Simulation summary

* CsCl-type MgAu(111) surface: r²SCAN work function 3.9 eV
* Heusler Ru2HfSn (space group Fm-3m): r²SCAN shear modulus 122 GPa, Young's modulus 309 GPa
* LiNi7Mo8O32 (space group P2): r²SCAN density 5.63 g/cm³, energy above competing phases 15 meV/atom, cohesive energy 5.39 eV/atom, states at Fermi level 0.21 per eV per atom
* MnNi8Zn3N3 (space group Pmmm): r²SCAN net magnetic moment 0.0 μB per atom
* Zn12Sn5Si7N24(2-10) surface (space group P1): r²SCAN (remark: may be polar) surface energy 1.8 J/m²
* LiV6Cu7 (space group C2/m): r²SCAN formation energy 0.0 eV per atom
* Be4PaN4 (space group I41/amd): r²SCAN volume 9 Å³ per atom
* Ba4Sc3TcO12 (space group Cmmm): r²SCAN formation energy -3.1 eV per atom
* NiSe6I2(111) surface (space group P-1): the study of adsorption in HSE06 (starting from r²SCAN+rVV10's structures) adsorption energy of CO by HSE06 -0.01 eV
* TlCd2O2(BO3) (space group Pbam), (201) surface: r²SCAN surface energy 0.7 J/m²
* Ni15VSi8O32 (space group R-3m): r²SCAN+U formation energy -2.1 eV per atom
* NaLa5S8 (space group I-4): HSE computed band gap 2.8 eV